Calculated properties

Compound; Case; Method; Surface energy [J/m²]
stannite-type copper iron tin selenide; (001) face; r²SCAN; 0.3